distorted bare cubic TaN(100) surface, reaction butanal → C4H7O* + H* (by C-H scission, with the H going to the surface's N), 1.54 nm² cell / r2SCAN+rVV10 (remark: its electronic state is in doubt; the ideal slab's distortion is peculiar to this cell) / partial charge of the reacting Ta atom at the transition state from Bader analysis: 1.99 e / partial charge of the reacting N atom at the transition state from Bader analysis: -1.69 e / partial charge of the reacting C atom at the transition state from Bader analysis: -0.36 e / partial charge of the reacting H atom at the transition state from Bader analysis: 0.35 e